Computed values

time-dependent r2SCAN predicts that Nb₅InC₂ [Immm, no. 71] has a main EELS peak energy (TDDFT) of 21.1 eV. r2SCAN meta-GGA gives NbVInC [P3̄m1, no. 164] a modulus of rigidity (G) of 101 GPa and an E of 249 GPa. Boltzmann equation in r2SCAN gives strontium metaborate [Pbcn, no. 60] an off-diagonal share of κ_lat at 300 K with the r2SCAN meta-GGA of 6.91 %, a lattice thermal conductivity anisotropy ratio κ_max/κ_min at 300 K (BTE, r2SCAN) of 4.20, a lattice thermal conductivity along the least conductive direction at 300 K (BTE, r2SCAN) of 2.19 W/mK, a mean phonon Γ/ω (r2SCAN, 300 K) of 4.2 % and an average lattice thermal conductivity at 300 K from the Boltzmann transport equation with r2SCAN of 4.55 W/mK. r2SCAN meta-GGA gives CuIn₅Se₈ [P4̄2m, no. 111] a volume of 28.2 Å^3/atom. r2SCAN meta-GGA gives BaBeSiO₄ [Cm, no. 8] a bulk modulus K of 96 GPa. r2SCAN+U gives HfSnO4 [P2/c] a bulk modulus K of 198 GPa. r2SCAN+rVV10 gives AgNb₂Te₄ [Pm, no. 6] a ρ of 7.37 g cm⁻³, a signed distance to the hull of all other phases (positive above) of 21 meV atom⁻¹, a cohesion energy of 4.27 eV atom⁻¹ and a density of states at the Fermi energy of 0.43 per eV per atom. r2SCAN meta-GGA predicts that ScPdZn [Cmcm, no. 63] has a heat of formation of -0.74 eV atom⁻¹. r2SCAN meta-GGA gives a (011̄2) slab of potassium tetraselenoantimonate [R3c, no. 161] a γ_surf of 0.29 J/m². r2SCAN+rVV10 gives a (301) slab of BaSnSb₂ [Pnma, no. 62] a γ_surf of 0.44 J/m². r2SCAN meta-GGA gives Ca3Ga3Sn2O12 [Ia-3d] (remark: the magnetic order is undecided) a net magnetization of 0.05 μB/atom. r2SCAN meta-GGA predicts that a (213̄4) slab of La₃YO₆ [R3̄, no. 148] has an ionisation energy of 4.27 eV. r2SCAN meta-GGA predicts that Hf6ON [R-3] (remark: without scattering by electrons; metallic, and in good metals electrons carry most of the heat; the lattice part leaves out scattering by electrons, so may be too high) has a lattice thermal conductivity along the a axis at 300 K from the Boltzmann transport equation with r2SCAN of 13.11 W/mK, a κ_ph(300 K) parallel to b from the Peierls–Boltzmann equation at the r²SCAN level of 13.11 W/mK, a lattice thermal conductivity along the c axis at 300 K (BTE, r2SCAN) of 15.33 W/mK, an isotope-pure κ_ph at T = 300 K, averaged over directions (BTE, r2SCAN) of 14.36 W/mK and a maximum directional lattice thermal conductivity at 300 K from the Boltzmann transport equation with r2SCAN of 15.33 W/mK. r2SCAN meta-GGA predicts that Pt₅Au₄ [I4/mmm, no. 139] has a bulk modulus K of 214 GPa. AMSET without the carriers' screening of phonons (r2SCAN's bands fitted to HSE06's, with spin-orbit coupling) gives TiGe2O6 [C2/c] a Fröhlich scattering fraction for holes in the impurity-free crystal at 900 K of 99 %, a best-to-worst-axis S²σ ratio at 900 K from AMSET, at the hole concentration that maximises the best-axis S²σ of 1.9, a (S²σ)_max for hole doping along the highest-PF axis (AMSET, T = 900 K) of 2.3 μW/(cm K²), an AMSET-predicted p-type electrical conductivity at a carrier density of 10¹⁹ cm⁻³ and T = 900 K of 0.00 S/cm and an AMSET carrier mobility at a p-type doping level of 10¹⁹ cm⁻³ and T = 900 K of 0.0 cm² V⁻¹ s⁻¹. perturbation theory (r2SCAN) gives CaGeTe₂ [R3̄m, no. 166] (temperature: 300, bands: hse06, carriers: electrons, doping: 19) an optical dielectric constant (AMSET input) of 11.9. Boltzmann equation in r2SCAN gives Sr₃Al₃N₅ [P1̄, no. 2] a fraction of the phonon thermal conductivity carried by interband tunneling at 300 K (r2SCAN BTE) of 7.00 %, a lattice thermal conductivity anisotropy ratio κ_max/κ_min at 300 K (BTE, r2SCAN) of 1.36, a lattice thermal conductivity along the least conductive direction at 300 K (BTE, r2SCAN) of 4.74 W/mK, a mean phonon Γ/ω (r2SCAN, 300 K) of 1.3 % and an average lattice thermal conductivity at 300 K from the Boltzmann transport equation with r2SCAN of 5.39 W/mK. Boltzmann equation in r2SCAN+rVV10 gives AgCuZnSnTe4 [I-4] (remark: without scattering by electrons) a lattice thermal conductivity anisotropy κ_max/κ_min at 300 K (dispersion-corrected r2SCAN) of 1.2, a smallest principal value of the lattice thermal conductivity tensor at 300 K from r²SCAN with van der Waals interactions of 2.94 W/mK and an average lattice thermal conductivity at 300 K from the Boltzmann transport equation with r2SCAN of 3.33 W/mK. r2SCAN+U gives Cr2O3(PO4) [P21] a heat of formation of -2.08 eV atom⁻¹. phonons at Γ and the response to a field (r2SCAN+rVV10) predicts that Cd₂ZnSe₃ [Cc, no. 9] has an ε_s (AMSET input) of 9.8 and an effective polar optical phonon energy of 27 meV. PBEsol, with the gap widened to HSE06's gives AcAlO₃ [Pm3̄m, no. 221] a high-frequency dielectric constant with the band gap corrected to the HSE06 value of 4.0 and an ε_static (E_g widened to the HSE06 value) of 25.1. Experiment gives Mg2C3 (C2/m) a density of 2.58 g/cm³ (β, monoclinic). r2SCAN meta-GGA predicts that dimagnesium tricarbide [C2/m, no. 12] has a ρ of 2.59 g cm⁻³, a signed distance to the hull of all other phases (positive above) of 112 meV atom⁻¹ and a cohesion energy of 5.14 eV atom⁻¹. r2SCAN meta-GGA predicts that Ca₃Mo₂O₇ [Cmc2₁, no. 36] has a net magnetization of 0.00 μB/atom. r2SCAN meta-GGA predicts that Dy₂Hg₃ [I4/mmm, no. 139] has a heat of formation of -0.51 eV atom⁻¹.